Formula & Symmetry & Case & Method & Energy relative to the Pm order with 39% unlike pairs [meV/atom] \\
\hline
ordered In$_{0.75}$Ga$_{0.25}$Te$_{0.25}$Se$_{0.75}$ & Pm & Pm configuration, 33% heteroatomic pairs & rev-vdW-DF2 & -1.899 \\